PBE predicts that Ca2 Sb2 Zn1 (Ibam) has a cell volume per atom of 28.7 Å^3/atom. PBE predicts that H6 Na1 Ta1 (P4/nbm) has a cell volume per atom of 8.1 Å^3/atom.